| crystal | system | functional | remark | isotropic ¹⁷O hyperfine coupling a [MHz] | axial ¹⁷O hyperfine coupling b (A∥ = a + 2b) [MHz] | quadrupole coupling eQVzz/h of ¹⁷O [MHz] | net spin on the atom (in its Voronoi cell) [electrons] |
|---|---|---|---|---|---|---|---|
| monoclinic zirconia | Ir substitutional on Zr, charge +3, spin 2, about C1 symmetry, nucleus: O with 3 Zr at 2.17 to 2.24 Å, 2.92 Å from the atom with the most spin | PBEsol on HSE06 geometries | not a gapped ground state in this method | -5.71 | -21.8 | -8.31 | 0.585 |